Simulation summary

1. orthorhombic AgPd2F11 [Ibam]: r2SCAN+rVV10 shifted to the HSE06 gap index of refraction along a at a wavelength of 589 nm 1.96, n (E ∥ b, λ = 589 nm) 1.72, index of refraction along c at a wavelength of 589 nm 0.30
2. orthorhombic Na3SbO(PO4)2 [P2_12_12_1]: r2SCAN shifted to the HSE06 gap index of refraction along a at a wavelength of 589 nm 1.59, n (E ∥ b, λ = 589 nm) 1.60, index of refraction along c at a wavelength of 589 nm 1.61
3. triclinic GeAsP [P1]: r2SCAN+rVV10 shifted to the HSE06 gap principal refractive index at 589 nm (axis inclined 18° to c) 4.28, 589 nm refractive index along an indicatrix axis inclined at 44° to a 4.64, refractive index n at 44° from [010] (λ = 589 nm) 4.88
4. monoclinic C16H12FeN8 [C2/c]: r2SCAN+rVV10 shifted to the HSE06 gap principal refractive index at 589 nm (axis inclined 14° to c) 1.80, n (E ∥ b, λ = 589 nm) 1.87, 589 nm refractive index along an indicatrix axis inclined at 47° to a 1.97